First-principles data

α-Al2O3 in R-3c, La on Al's site next to interstitial O, charge 0, atom: O with 3 Al at 1.83 to 1.96 Å and 1 La at 2.51 Å, 2.5 Å from the defect by r2SCAN meta-GGA -> ground-state partial charge on oxygen from Bader analysis -1.62 e, shift in the QTAIM atomic charge of O from its value in the defect-free crystal 0.05 e
amorphous HfO2 with 6.7 F per nm², surface O atom (bonded to 2 Hf, and to O of the adsorbate; 2.3 Å below the adsorbate-free surface's top heavy atom) beside adsorbed atomic O, coverage 0.84 per nm² by r2SCAN on r2SCAN+rVV10 geometries (remark: one small patch, and a learned potential made the glass; the surface is metastable, as it has a lower form; a bond of the surface opens; less sure, as electrons probably drifted into a level that the hole pulls down) -> final-state partial charge on O from Bader analysis, including the charge of the core hole -0.37 e
hydroxylated (0001) surface of hexagonal La2O3 with 10.0 OH groups per nm², surface O atom (bonded to H and 2 La, and to In of the adsorbate; donating an H bond to O; 0.2 Å above the adsorbate-free surface's top heavy atom) beside the adsorbed product of the step O-H* + InMe3 → O-InMe2* + CH4, coverage = 0.83/nm2 by r2SCAN on r2SCAN+rVV10 geometries (remark: one of several forms of this termination; the surface is metastable, as it has a lower form; the product may have lower forms; a little less sure, as it converged slowly) -> final-state partial charge on O from Bader analysis, including the charge of the core hole -0.88 e
monoclinic zirconia, complex formed by nitrogen on the oxygen site and hafnium on the zirconium site (N_O–Hf_Zr), charge -1, on the O site with 4 Zr at 2.15 to 2.27 Å, atom: O with 2 Zr at 2.05 to 2.14 Å and 1 Hf at 2.11 Å, 2.1 Å from the defect by r2SCAN meta-GGA -> ground-state partial charge on oxygen from Bader analysis -1.31 e, shift in the QTAIM atomic charge of O from its value in the defect-free crystal -0.01 e